Calculated properties

| Formula | Symmetry | Functional | Remark | B_0 [GPa] |
|---|---|---|---|---|
| H4MnNBr3 | P63 | PET-OMat-S (machine-learned potential) | not the ground state | 10 |